Computed values

| compound | space group | method | bulk modulus B0 [GPa] |
|---|---|---|---|
| AgBi3O6 | P2/m, no. 10 | DFT (r2SCAN) | 86 |